Calculations on cleavage through a sheet of Te on Rh sites in the (111) plane of Rh (Fm-3m) (4.0 Te per nm² or 1 per 4 primitive cells of the plane, neutral cell, cut between atomic planes 2.19 Å apart) with PBEsol on rescaled r²SCAN geometries (remark: not checked against measurements) yield a change in rigid work of separation per Te atom relative to the pure crystal of -1.83 eV, a critical stress σc for rigid cleavage, estimated at the r²SCAN peak-stress opening of 28.7 GPa and a peak traction change Δσ_max/σ_max,0 relative to the pure crystal (estimated at the r²SCAN peak opening) of -24.2 %.